Within optB86b-vdW, 3R-NbSe2 is found to have a magnetic moment per atom of 0.00 Bohr magnetons per atom. Within r2SCAN meta-GGA, monoclinic Rh3CuSn2 [#12] is found to have a magnetic moment per atom of 0.00 Bohr magnetons per atom. Within r2SCAN meta-GGA, rhombohedral SrNb2O3(PO4)2 [#167] is found to have a magnetic moment per atom of 0.00 Bohr magnetons per atom. monoclinic LuSbO4 [#13] was studied in r2SCAN meta-GGA, where its magnetic moment per atom equals 0.00 Bohr magnetons per atom. tetragonal KIr2B2H [#123] was studied in r2SCAN meta-GGA, where its magnetic moment per atom equals 0.00 Bohr magnetons per atom. Within r2SCAN meta-GGA, hexagonal TbMgRh [#189] (remark: 4f moments left out) is found to have a magnetic moment per atom of 0.00 Bohr magnetons per atom. Within r2SCAN+rVV10, hexagonal YbCuBi [#186] is found to have a magnetic moment per atom of 0.00 Bohr magnetons per atom. NiCuSb2 [P-3m1] was studied in r2SCAN meta-GGA, where its magnetic moment per atom equals 0.00 Bohr magnetons per atom. rhombohedral Pd3Tl [#166] was studied in r2SCAN meta-GGA, where its magnetic moment per atom equals 0.00 Bohr magnetons per atom. orthorhombic Ba3Mg6Bi5Sb [#62] was studied in HSE06 hybrid DFT, where its magnetic moment per atom equals 0.00 Bohr magnetons per atom. VAlB [Cmcm] was studied in r2SCAN meta-GGA (remark: the magnetic order is undecided), where its magnetic moment per atom equals 0.08 Bohr magnetons per atom. Within r2SCAN+rVV10, monoclinic Ba2ZnAsN [#11] is found to have a magnetic moment per atom of 0.00 Bohr magnetons per atom. MgZrN2 [I41/amd] was studied in r2SCAN meta-GGA, where its magnetic moment per atom equals 0.00 Bohr magnetons per atom. tetragonal Na2CdO2 [#139] was studied in r2SCAN+rVV10, where its magnetic moment per atom equals 0.00 Bohr magnetons per atom. triclinic CuAl3Te5 [#1] was studied in r2SCAN meta-GGA, where its magnetic moment per atom equals 0.00 Bohr magnetons per atom. Within r2SCAN meta-GGA, orthorhombic UAl3Si [#65] is found to have a magnetic moment per atom of 0.00 Bohr magnetons per atom. Within r2SCAN+rVV10, half-Heusler TaIrGe is found to have a magnetic moment per atom of 0.00 Bohr magnetons per atom. monoclinic KNbB2O6 [#9] was studied in r2SCAN meta-GGA, where its magnetic moment per atom equals 0.00 Bohr magnetons per atom. rhombohedral Li3Ba4AlP2 [#160] was studied in BEEF-vdW, where its magnetic moment per atom equals 0.07 Bohr magnetons per atom. orthorhombic PrTe2Se [#63] was studied in optB86b-vdW (remark: 4f moments left out), where its magnetic moment per atom equals 0.00 Bohr magnetons per atom. Within r2SCAN meta-GGA, tetragonal Pr2Ni3As2P2 [#115] (remark: 4f moments left out) is found to have a magnetic moment per atom of 0.00 Bohr magnetons per atom. Within r2SCAN+rVV10, L12 Pd3Pb is found to have a magnetic moment per atom of 0.00 Bohr magnetons per atom. monoclinic NbTe2 [#12] was studied in r2SCAN+D4, where its magnetic moment per atom equals 0.00 Bohr magnetons per atom. orthorhombic Bi2UO6 [#71] was studied in r2SCAN meta-GGA, where its magnetic moment per atom equals 0.00 Bohr magnetons per atom. monoclinic Cd2PCl2 [#14] was studied in r2SCAN meta-GGA, where its magnetic moment per atom equals 0.00 Bohr magnetons per atom. monoclinic Na2CoIrS4 [#12] was studied in r2SCAN+rVV10, where its magnetic moment per atom equals 0.00 Bohr magnetons per atom. orthorhombic KPaF6 [#67] was studied in r2SCAN meta-GGA, where its magnetic moment per atom equals 0.00 Bohr magnetons per atom. hexagonal LiScBi [#194] was studied in GGA-PBE, where its magnetic moment per atom equals 0.00 Bohr magnetons per atom. Within r2SCAN meta-GGA, LaAuPb [F-43m] is found to have a magnetic moment per atom of 0.00 Bohr magnetons per atom. Within r2SCAN meta-GGA, trigonal Zn [#164] is found to have a magnetic moment per atom of 0.00 Bohr magnetons per atom. Within r2SCAN meta-GGA, cubic La6Mg22Al [#225] is found to have a magnetic moment per atom of 0.00 Bohr magnetons per atom. Within r2SCAN meta-GGA, BaPtIn [P4/nmm] is found to have a magnetic moment per atom of 0.00 Bohr magnetons per atom.